Formula, Symmetry, Functional, Remark, Formation enthalpy [eV per atom]
YOsGe3, I4mm, r²SCAN, -, -0.4
Ti3MoN2, Imma, MACE-MPA-0 (machine-learned potential), -, -1.1
Ba3BiO, Pm-3m, rMS-RPBEl, -, -1.4
In4Al3P6As, R3m, HSE06, -, -0.5
Ag2CuSn, Pmmm, HSE06, doubtful: it relaxed to a cell whose proportions differ from the given one's by over 8%, 0.0
Hg5S4Se, Imm2, r²SCAN, -, -0.2
YNiAs, P63/mmc, HSE06, -, -1.2
Ba2Zn2AsSbF2, P4mm, r2SCAN+SOC, -, -2.1